DFT results

ZrNbHfS₆ in R3 by r2SCAN+rVV10 => elastic constant C33 42.97 GPa, elastic constant C44 12.07 GPa, Hill-averaged Poisson ratio 0.218